First-principles data

| Formula | Theory | Remark | ΔE_seg (reference: most stable solute site in bulk Au, negative = segregation favored) [eV] |
|---|---|---|---|
| GB diffusion of H in the Σ5 (210)[001] symmetric tilt GB of fcc Au | PBEsol | the same calculation in r2SCAN missed its lab check | -0.37 |